{"compound": "NiMnF4", "space_group": "Pmc2_1, #26", "method": "r2SCAN+U", "net spin moment [μB/atom]": 0.50}
{"compound": "Sc2Si2B", "space_group": "Immm", "method": "DFT (r2SCAN)", "net spin moment [μB/atom]": 0.00}
{"compound": "RbMn2F6", "space_group": "R-3m", "method": "r2SCAN+U", "net spin moment [μB/atom]": 1.00}
{"compound": "TaV4SnC3", "space_group": "Pmn2_1, #31", "method": "DFT-PBE", "net spin moment [μB/atom]": 0.00}
{"compound": "CsZn2(BO3)Cl2", "space_group": "R32, #155", "method": "hybrid DFT (HSE06)", "net spin moment [μB/atom]": 0.00}
{"compound": "LaAu3O6", "space_group": "P-3m1, #164", "method": "DFT (r2SCAN)", "net spin moment [μB/atom]": 0.00}
{"compound": "LuCo5", "space_group": "F-43m, #216", "method": "DFT (r2SCAN)", "net spin moment [μB/atom]": 1.33}
{"compound": "Ra2LuBiO6", "space_group": "Fm-3m, #225", "method": "DFT (r2SCAN)", "net spin moment [μB/atom]": 0.00}